Calculated properties

Q: What does DFT (PBEsol) give for a TaWN2(11-20) slab (space group P3m1) (9.1 Å film)?
A: The work function is 4.3 eV.